DFT results

Task: estimate the HSE06 result for Ce2SeH4 (R-3m).
Answer: net magnetization 0.29 μB per atom

Task: estimate the HISS result for rhombohedral Ba<sub>2</sub>PtCu (R3m, #160) (-2.25% biaxial strain in the (0001) plane, other dimensions held).
Answer: mean density of states in a window of roughly ±0.2 eV centred on E<sub>F</sub> 0.784 states/eV per atom, ⟨v<sub>F</sub>⟩ 3.734 10⁵ m/s, E(ε) − E(0) 9.768 meV per atom and average of the two in-plane principal stresses (tension taken as positive) -1.857 GPa

Task: estimate the HSE06 result for Hf3In2 (R-3m).
Answer: mean density of states in a window of roughly ±0.2 eV centred on E<sub>F</sub> 0.623 states/eV per atom

Task: estimate the HSE06 result for Hf3ZrC3N (Amm2).
Answer: mean density of states in a window of roughly ±0.2 eV centred on E<sub>F</sub> 0.127 states/eV per atom

Task: estimate the PBEsol result for cubic TaMo<sub>2</sub> (Fd-3m, #227).
Answer: mean density of states in a window of roughly ±0.2 eV centred on E<sub>F</sub> 1.063 states/eV per atom, Hill shear modulus 56.09 GPa, E<sub>VRH</sub> 156.6 GPa, single-crystal elastic constant C11 305.9 GPa, single-crystal elastic constant C12 224.0 GPa and single-crystal elastic constant C44 69.24 GPa

Task: estimate the LDA result for monoclinic Pt<sub>3</sub>TiTeSe<sub>7</sub> (Cm, #8) (+0.8% biaxial strain in the (001) plane).
Answer: mean density of states in a window of roughly ±0.4 eV centred on E<sub>F</sub> 0.263 states/eV per atom

Q: What does r2SCAN+rVV10 give for KMnCl3 (Pm-3m) (-1% biaxial strain in the (111) plane)?
A: The V/N is 24.2 A^3/atom.

Q: What does r2SCAN give for trigonal RhGe<sub>4</sub> (P3<sub>1</sub>21, #152)?
A: The Hill shear modulus is 54.55 GPa, the E<sub>VRH</sub> is 140.2 GPa, the single-crystal elastic constant C11 is 173.3 GPa, the single-crystal elastic constant C12 is 78.77 GPa, the single-crystal elastic constant C13 is 68.66 GPa and the single-crystal elastic constant C33 is 201.9 GPa.

Q: What does PBEsol give for cubic Co<sub>7</sub>Ge (Fm-3m, #225)?
A: The mean density of states in a window of roughly ±0.2 eV centred on E<sub>F</sub> is 1.292 states/eV per atom, the spin polarization near E<sub>F</sub> is -66.81 % and the maximum local spin moment is 1.602 μB.

Task: estimate the r2SCAN result for Mg2Hg2ZnS5 (R3m).
Answer: formation enthalpy -0.91 eV per atom

Task: estimate the BLYP result for rhombohedral Sc<sub>3</sub>IrO (R-3c, #167).
Answer: calculated bandgap energy 0.00 eV

Q: What does HSE06 give for tetragonal NbRu (P4/nmm, #129) (remark: doubtful: it includes the strain energy of another functional's geometry)?
A: The formation enthalpy is -0.22 eV per atom.

Task: estimate the LDA result for tetragonal Ag<sub>2</sub>NiSnS<sub>4</sub> (I-4, #82).
Answer: mean density of states in a window of roughly ±0.4 eV centred on E<sub>F</sub> 0.651 states/eV per atom and maximum local spin moment 0.287 μB

Task: estimate the PET-OMat-S (machine-learned potential) result for CoRhAs2 (Pmn21) (remark: without LO-TO splitting).
Answer: ω<sub>max</sub>(Γ) 284 cm-1

Task: estimate the PBEsol result for rhombohedral Ti<sub>7</sub>Cr<sub>6</sub> (R-3m, #166).
Answer: formation enthalpy 0.00 eV per atom

Q: What does r2SCAN give for monoclinic Pb<sub>2</sub>Sn<sub>2</sub>HgS<sub>5</sub> (Cm, #8) (Cm order with 62% unlike pairs)?
A: The density is 6.466 g/cc, the mean nearest-neighbour distance is 2.629 Å, the a-axis lattice constant is 34.62 Å, the unit-cell parameter b is 4.189 Å, the unit-cell parameter c is 7.264 Å and the cell angle beta (conventional cell) is 99.12 deg.

Task: estimate the HSE06+BSE result for YAP (yttrium orthoaluminate) (+3% biaxial strain in the (100) plane).
Answer: E<sub>b</sub>^exc of the direct-exciton ground state 0.638 eV, spectral position of the lowest-energy bright exciton 6.403 eV and n at 589 nm including e–h interaction 2.045
Measurements on unstrained YAlO3 (orthorhombic, Pnma) find a refractive index of 1.938 (single crystal, at 589 nm, birefringent).

Q: What does r2SCAN give for orthorhombic BaIrIn<sub>2</sub> (Cmcm, #63) (-0.5% biaxial strain in the (001) plane)?
A: The longest In bond length in the first coordination shell is 3.152 Å.

Q: What does HSE06 give for orthorhombic Si<sub>2</sub>CN<sub>4</sub> (Aea2, #41) (-4.5% biaxial strain in the (010) plane, other dimensions held)?
A: The CBM effective mass is 0.69 m_0.

Q: What does r2SCAN+D3(BJ) give for monoclinic HfSbS<sub>4</sub> (C2/m, #12)?
A: The V/N is 23.1 A^3/atom.

Task: estimate the PBEsol result for CsBe4As3 (P4/mmm).
Answer: elastic-constant Debye temperature T<sub>D</sub> 357.4 K

Task: estimate the MACE-MPA-0 (machine-learned potential) result for orthorhombic FeZn<sub>2</sub> (Pnma, #62).
Answer: wavenumber of the lowest-lying optical phonon at the Brillouin zone centre (negative if imaginary) 76.75 cm-1

Task: estimate the PBEsol result for La2FeIr4Si3 (P-4m2) (remark: not the ground state).
Answer: mean density of states in a window of roughly ±0.2 eV centred on E<sub>F</sub> 0.538 states/eV per atom, spin polarization near E<sub>F</sub> -4.10 %, Hill shear modulus 71.57 GPa, E<sub>VRH</sub> 189.3 GPa, single-crystal elastic constant C11 267.1 GPa and single-crystal elastic constant C12 133.9 GPa

Task: estimate the PBEsol result for trigonal In<sub>3</sub>BN<sub>2</sub>P<sub>2</sub> (P3m1, #156) (-1.2% biaxial strain in the (0001) plane).
Answer: mean density of states in a window of roughly ±0.2 eV centred on E<sub>F</sub> 0.121 states/eV per atom, E(ε) − E(0) 3.062 meV per atom and average of the two in-plane principal stresses (tension taken as positive) -2.261 GPa